First-principles data

We ran LAK on r2SCAN geometries on a Ga atom (bonded to 4 O at 1.76 to 2.08 Å) in a-InGaZnO4 (low density, 5.24 g/cc) (defect-free, quenched sample 3) (remark: such values missed their lab check; a learned potential made the glass) and found that its ⁷¹Ga quadrupole coupling constant (C_Q) is 37.3 MHz.